Relaxed structures from a DFT study of the ligand transfer F* + HBr → Br* + HF, which hands Br to a top Si atom (originally bonded to 3 N and 1 F) on β-Si3N4(0001) with 6.0 F and 6.0 NH per nm²

They can include metastable forms and reference structures, such as a clean host or a free molecule. Learned potentials proposed many of the starting structures, and made any amorphous part.

A slab (BrF9H28N60Si45), relaxed in r2SCAN+rVV10 with the first 60 atoms held:
143
Lattice="13.1581 0 0 -6.5791 11.3953 0 0 0 22.5" pbc="T T F"
H 10.907 0.976 6
H 6.859 1.361 6
H 1.971 1.461 6
H 4.328 4.775 6
H 0.28 5.159 6
H 8.55 5.26 6
H -2.251 8.573 6
H 6.859 8.958 6
H 1.971 9.058 6
H 4.546 1.866 6.36
H -0.657 2.727 6.36
H 9.269 3.005 6.359
H -2.033 5.664 6.36
H 5.922 6.525 6.36
H 2.689 6.803 6.359
H 4.546 9.463 6.36
H -0.657 10.323 6.36
H -3.89 10.602 6.359
N 8.772 0 7.197
Si 10.487 0.212 7.197
Si 7.731 1.379 7.197
Si 1.52 2.207 7.197
N -0.203 2.392 7.197
N 4.609 2.426 7.197
N 8.752 2.779 7.197
N 2.193 3.798 7.197
Si 3.908 4.011 7.197
Si 1.152 5.177 7.197
Si 8.099 6.006 7.197
N -1.97 6.225 7.197
N 6.376 6.191 7.197
N 2.173 6.577 7.197
N -4.386 7.597 7.197
Si -2.672 7.809 7.197
Si 7.731 8.975 7.197
Si 1.52 9.804 7.197
N -0.203 9.989 7.197
N 4.609 10.023 7.197
N -4.406 10.375 7.197
N 4.386 0 8.649
N 10.985 1.02 8.649
N 1.97 1.372 8.649
N 6.783 1.406 8.649
Si 5.059 1.591 8.649
Si -1.152 2.42 8.649
Si 9.251 3.586 8.649
N -2.193 3.799 8.649
N 4.406 4.818 8.649
N 0.203 5.205 8.649
N 8.549 5.171 8.649
Si -1.52 5.389 8.649
Si 5.427 6.218 8.649
Si 2.672 7.384 8.649
N 4.386 7.597 8.649
N -2.173 8.617 8.649
N 1.97 8.969 8.649
N 6.782 9.003 8.649
Si 5.059 9.188 8.649
Si -1.152 10.017 8.649
Si -3.908 11.183 8.649
N 8.773 0.001 10.105
Si 10.489 0.203 10.092
Si 7.739 1.386 10.093
Si 1.508 2.211 10.093
N -0.22 2.387 10.104
N 4.621 2.415 10.104
N 8.756 2.794 10.105
N 2.192 3.798 10.104
Si 3.909 4 10.092
Si 1.159 5.184 10.092
Si 8.09 6.009 10.092
N -1.958 6.214 10.103
N 6.361 6.185 10.103
N 2.176 6.592 10.102
N -4.385 7.597 10.103
Si -2.669 7.798 10.092
Si 7.74 8.982 10.091
Si 1.509 9.809 10.091
N -0.219 9.986 10.104
N 4.62 10.012 10.102
N -4.401 10.391 10.104
N 10.955 1.025 11.54
N 1.985 1.397 11.54
N 6.794 1.373 11.538
N 4.371 4.825 11.535
N 0.215 5.176 11.537
N 8.572 5.197 11.537
N -2.206 8.622 11.538
N 1.994 8.996 11.535
N 6.794 8.969 11.534
Si 5.077 1.589 11.572
Si -1.162 2.409 11.572
Si 9.245 3.604 11.572
Si -1.502 5.389 11.571
Si 5.415 6.203 11.567
Si 2.666 7.402 11.566
Si 5.078 9.18 11.564
Si -1.164 10.003 11.571
Si -3.916 11.2 11.572
N 4.385 0 11.673
N -2.192 3.8 11.669
N 4.386 7.595 11.663
N 4.611 2.5 12.946
N 8.694 2.745 12.949
N 6.433 6.156 12.941
N -1.974 6.292 12.948
N 2.116 6.546 12.942
N -0.141 9.951 12.945
N 4.606 10.083 12.939
N -4.472 10.341 12.946
Si 10.465 0.215 12.974
Si 7.73 1.355 12.983
Si 1.542 2.223 12.984
N -0.146 2.37 12.951
Si 3.885 4.029 12.981
Si 1.152 5.157 12.981
Si 8.119 6.019 12.979
Si -2.694 7.823 12.983
Si 7.726 8.948 12.981
Si 1.545 9.814 12.98
N 8.773 0 13.133
N 2.193 3.802 13.133
N -4.388 7.598 13.132
H 4.631 1.975 13.812
H -0.591 2.727 13.791
H 9.105 3.063 13.821
H -1.987 5.746 13.803
H 5.966 6.382 13.81
H 2.554 6.831 13.809
H 4.632 9.559 13.804
H -0.608 10.186 13.812
H -4.031 10.624 13.812
F 10.945 1.014 14.274
F 6.773 1.331 14.257
F 2.046 1.401 14.254
F 4.347 4.872 14.253
F 0.201 5.147 14.256
F 8.603 5.203 14.257
F -2.236 8.668 14.254
F 6.766 8.927 14.253
F 2.045 8.998 14.255
H 10.905 2.299 15.874
Br 10.953 3.686 16.185

A slab (BrF9H28N60Si45), relaxed in r2SCAN+rVV10 with the first 60 atoms held:
143
Lattice="13.1581 0 0 -6.5791 11.3953 0 0 0 22.5" pbc="T T F"
H 10.907 0.976 6
H 6.859 1.361 6
H 1.971 1.461 6
H 4.328 4.775 6
H 0.28 5.159 6
H 8.55 5.26 6
H -2.251 8.573 6
H 6.859 8.958 6
H 1.971 9.058 6
H 4.546 1.866 6.36
H -0.657 2.727 6.36
H 9.269 3.005 6.359
H -2.033 5.664 6.36
H 5.922 6.525 6.36
H 2.689 6.803 6.359
H 4.546 9.463 6.36
H -0.657 10.323 6.36
H -3.89 10.602 6.359
N 8.772 0 7.197
Si 10.487 0.212 7.197
Si 7.731 1.379 7.197
Si 1.52 2.207 7.197
N -0.203 2.392 7.197
N 4.609 2.426 7.197
N 8.752 2.779 7.197
N 2.193 3.798 7.197
Si 3.908 4.011 7.197
Si 1.152 5.177 7.197
Si 8.099 6.006 7.197
N -1.97 6.225 7.197
N 6.376 6.191 7.197
N 2.173 6.577 7.197
N -4.386 7.597 7.197
Si -2.672 7.809 7.197
Si 7.731 8.975 7.197
Si 1.52 9.804 7.197
N -0.203 9.989 7.197
N 4.609 10.023 7.197
N -4.406 10.375 7.197
N 4.386 0 8.649
N 10.985 1.02 8.649
N 1.97 1.372 8.649
N 6.783 1.406 8.649
Si 5.059 1.591 8.649
Si -1.152 2.42 8.649
Si 9.251 3.586 8.649
N -2.193 3.799 8.649
N 4.406 4.818 8.649
N 0.203 5.205 8.649
N 8.549 5.171 8.649
Si -1.52 5.389 8.649
Si 5.427 6.218 8.649
Si 2.672 7.384 8.649
N 4.386 7.597 8.649
N -2.173 8.617 8.649
N 1.97 8.969 8.649
N 6.782 9.003 8.649
Si 5.059 9.188 8.649
Si -1.152 10.017 8.649
Si -3.908 11.183 8.649
N 8.772 0.001 10.103
Si 10.489 0.203 10.092
Si 7.739 1.386 10.092
Si 1.508 2.21 10.093
N -0.219 2.387 10.105
N 4.62 2.415 10.104
N 8.756 2.794 10.103
N 2.192 3.798 10.105
Si 3.909 4 10.092
Si 1.159 5.184 10.093
Si 8.089 6.009 10.092
N -1.957 6.214 10.104
N 6.361 6.185 10.103
N 2.177 6.592 10.103
N -4.385 7.596 10.103
Si -2.669 7.798 10.093
Si 7.74 8.982 10.092
Si 1.509 9.809 10.092
N -0.219 9.985 10.105
N 4.621 10.013 10.103
N -4.402 10.391 10.104
N 10.951 1.027 11.538
N 1.991 1.399 11.538
N 6.793 1.375 11.538
N 4.37 4.825 11.536
N 0.214 5.176 11.539
N 8.571 5.195 11.537
N -2.205 8.62 11.539
N 1.995 8.996 11.535
N 6.794 8.968 11.535
Si 5.076 1.589 11.571
Si -1.162 2.406 11.573
Si 9.245 3.602 11.569
Si -1.504 5.387 11.571
Si 5.416 6.204 11.568
Si 2.668 7.403 11.566
Si 5.078 9.184 11.567
Si -1.163 10.002 11.571
Si -3.916 11.2 11.572
N 4.385 0 11.674
N -2.193 3.799 11.669
N 4.388 7.597 11.665
N -0.145 2.358 12.95
N 4.61 2.5 12.946
N 8.695 2.743 12.945
N 6.434 6.153 12.943
N -1.977 6.29 12.948
N 2.12 6.545 12.94
N -0.141 9.949 12.945
N 4.61 10.09 12.941
N -4.472 10.34 12.946
Si 10.464 0.223 12.979
Si 7.73 1.352 12.981
Si 1.54 2.22 12.983
Si 3.884 4.028 12.981
Si 1.154 5.158 12.98
Si 8.12 6.016 12.981
Si -2.695 7.822 12.983
Si 7.726 8.947 12.981
Si 1.545 9.813 12.98
N 2.191 3.801 13.134
N 8.77 7.595 13.135
N 2.192 11.394 13.132
H 4.627 1.973 13.81
H -0.611 2.622 13.813
H 9.156 3.024 13.803
H -2.025 5.736 13.797
H 5.967 6.386 13.81
H 2.555 6.833 13.808
H 4.647 9.57 13.809
H -0.609 10.179 13.813
H -4.033 10.626 13.812
F 10.923 1.042 14.267
F 6.775 1.332 14.259
F 2.046 1.401 14.254
F 4.345 4.869 14.255
F 0.213 5.167 14.265
F 8.609 5.196 14.257
F -2.236 8.668 14.254
F 6.766 8.926 14.254
F 2.043 8.996 14.255
Br -1.783 3.792 16.033
H 10.406 2.829 16.424

A slab (BrF8H27N60Si45), relaxed in r2SCAN+rVV10 with the first 60 atoms held:
141
Lattice="13.1581 0 0 -6.5791 11.3953 0 0 0 22.5" pbc="T T F"
H 10.907 0.976 6
H 6.859 1.361 6
H 1.971 1.461 6
H 4.328 4.775 6
H 0.28 5.159 6
H 8.55 5.26 6
H -2.251 8.573 6
H 6.859 8.958 6
H 1.971 9.058 6
H 4.546 1.866 6.36
H -0.657 2.727 6.36
H 9.269 3.005 6.359
H -2.033 5.664 6.36
H 5.922 6.525 6.36
H 2.689 6.803 6.359
H 4.546 9.463 6.36
H -0.657 10.323 6.36
H -3.89 10.602 6.359
N 8.772 0 7.197
Si 10.487 0.212 7.197
Si 7.731 1.379 7.197
Si 1.52 2.207 7.197
N -0.203 2.392 7.197
N 4.609 2.426 7.197
N 8.752 2.779 7.197
N 2.193 3.798 7.197
Si 3.908 4.011 7.197
Si 1.152 5.177 7.197
Si 8.099 6.006 7.197
N -1.97 6.225 7.197
N 6.376 6.191 7.197
N 2.173 6.577 7.197
N -4.386 7.597 7.197
Si -2.672 7.809 7.197
Si 7.731 8.975 7.197
Si 1.52 9.804 7.197
N -0.203 9.989 7.197
N 4.609 10.023 7.197
N -4.406 10.375 7.197
N 4.386 0 8.649
N 10.985 1.02 8.649
N 1.97 1.372 8.649
N 6.783 1.406 8.649
Si 5.059 1.591 8.649
Si -1.152 2.42 8.649
Si 9.251 3.586 8.649
N -2.193 3.799 8.649
N 4.406 4.818 8.649
N 0.203 5.205 8.649
N 8.549 5.171 8.649
Si -1.52 5.389 8.649
Si 5.427 6.218 8.649
Si 2.672 7.384 8.649
N 4.386 7.597 8.649
N -2.173 8.617 8.649
N 1.97 8.969 8.649
N 6.782 9.003 8.649
Si 5.059 9.188 8.649
Si -1.152 10.017 8.649
Si -3.908 11.183 8.649
N 8.772 -0.001 10.101
Si 10.488 0.202 10.091
Si 7.739 1.383 10.091
Si 1.511 2.206 10.104
N -0.217 2.384 10.105
N 4.617 2.414 10.104
N 8.755 2.792 10.102
N 2.192 3.794 10.103
Si 3.908 4 10.09
Si 1.16 5.182 10.091
Si 8.089 6.011 10.092
N -1.961 6.214 10.102
N 6.362 6.189 10.102
N 2.176 6.591 10.103
N -4.386 7.598 10.104
Si -2.669 7.799 10.092
Si 7.739 8.983 10.091
Si 1.51 9.807 10.092
N -0.218 9.983 10.104
N 4.621 10.013 10.103
N -4.405 10.394 10.102
N 10.947 1.029 11.535
N 6.793 1.369 11.534
N 4.371 4.832 11.529
N 0.21 5.173 11.532
N 8.569 5.194 11.534
N -2.204 8.62 11.536
N 1.995 8.996 11.535
N 6.791 8.967 11.533
N 1.986 1.389 11.568
Si 5.078 1.589 11.57
Si -1.17 2.41 11.564
Si 9.24 3.6 11.568
Si -1.505 5.387 11.568
Si 5.417 6.207 11.567
Si 2.665 7.401 11.569
Si 5.075 9.187 11.57
Si -1.161 10 11.571
Si -3.91 11.191 11.571
N 4.388 -0.001 11.673
N 10.959 3.8 11.664
N 4.385 7.598 11.672
N -0.157 2.374 12.943
N 4.624 2.51 12.939
N 8.686 2.742 12.943
N 6.435 6.15 12.944
N -1.966 6.294 12.945
N 2.104 6.548 12.944
N -0.14 9.949 12.946
N 4.613 10.099 12.944
N -4.444 10.301 12.928
Si 10.464 0.231 12.981
Si 7.726 1.349 12.979
Si 1.529 2.23 13.012
Si 3.887 4.033 12.972
Si 1.144 5.155 12.975
Si 8.121 6.006 12.983
Si -2.695 7.821 12.979
Si 7.726 8.93 12.975
Si 1.547 9.814 12.981
N 8.772 -0.001 13.133
N 2.195 3.809 13.101
N 8.772 7.582 13.135
H 4.666 1.998 13.812
H -0.634 2.571 13.814
H 9.12 3.031 13.81
H -1.942 5.769 13.811
H 5.968 6.387 13.811
H 2.537 6.835 13.813
H 4.65 9.58 13.813
H -0.605 10.194 13.811
H -3.938 10.519 13.778
F 6.766 8.918 14.248
F 10.925 1.073 14.254
F 6.765 1.325 14.251
F 4.338 4.873 14.25
F 0.194 5.125 14.254
F 8.617 5.183 14.255
F -2.239 8.667 14.252
F 2.048 8.996 14.254
Br 2.063 1.317 14.993
